Computed values

With DD-PBE0 on HSE06 geometries, we obtain for a substitutional tantalum dopant in diamond cubic Si (charge -1, spin 1, about Td symmetry, nucleus: Si with 4 Si at 2.36 Å, 8.05 Å from the atom with the most spin, mean of 24 alike) (remark: the isotropic part lacks core polarization) a ²⁹Si Fermi contact term of -1.08 MHz and an A_dip(²⁹Si) (A∥ = A_iso + 2A_dip) of -0.05 MHz.